First-principles data

Crystal; Symmetry; System; Method; Remark; Result
Sn2LaO6; I-42m; -; LDA; -; theoretical band gap 0.0 eV
Al3GaP2As2; R3m; -; HSE06; -; "theoretical widest gap near the Fermi level 2.097 eV; theoretical gap between filled and empty levels 2.097 eV"
NiAs-type aluminum arsenide; P63/mmc; -; MS2; -; density of states within about 0.4 eV of the Fermi level 0.198 states/eV per atom
CuGaTe2; -; (110) film, about 8 Å thick, with Se for the outermost Te; HSE06; -; theoretical smallest direct gap 1.869 eV
rock-salt tantalum carbide; -; Cu substitutional on Ta, 1 out of 16; PBEsol; -; density of states within about 0.4 eV of the Fermi level 0.333 states/eV per atom
Mg3Pt7; C2/m; (100) surface, 6.9 Å film; SevenNet-0 (machine-learned potential); -; surface energy 1.4 J/m2
GaRh3; -; (111)-oriented slab, ca. 13 Å thick; PBEsol; -; "lattice constant a 5.359 Å; mean distance to the nearest neighbour 2.640 Å; height between the outermost atoms 11.01 Å"
Pd12Hf3Ca; P4/mmm; Zr substitutional on Hf (site 1 of 2), 1 out of 6; optPBE-vdW; -; density of states within about 0.4 eV of the Fermi level 0.275 states/eV per atom
Nb2BaLi2O7; I4/mmm; neutral Nb-on-Li antisite defect, 24-atom simulation cell; DD-RSH-CAM; doubtful; "net spin moment of the cell 0.000 μB; largest spin moment on one atom 0.000 μB"
cesium tribromide; Pnma; (010) surface, slab thickness = 16.4 Å; PBEsol; -; electron affinity 3.8 eV
AlLa2Si; Amm2; -; PET-OMAD-S (machine-learned potential); -; lowest optical phonon at the zone centre (negative if imaginary) 91.10 cm⁻¹
β-tungsten diphosphide; -; Sn substitutional on P (4-fold site), 1 out of 24; PBEsol; -; density of states within about 0.4 eV of the Fermi level 0.222 states/eV per atom